1. tetragonal Co3Fe2Ni3 (P4mm, no. 99), ε_biax = +1.5% in the (110) plane: PBEsol volume per atom 11 Å3/atom
2. ZrGe4SiN8 (R3m): LDA directional harmonic mean hole mass ⟨1/mh*⟩⁻¹ 0.788 mₑ
3. MgCd2ZnO4 (P3m1): MACE-MPA-0 (machine-learned potential) (remark: without LO-TO splitting) top zone-centre optical mode 559 cm-1
4. hexagonal Ag2In (P63/mmc, no. 194): PBEsol volume per atom 18 Å3/atom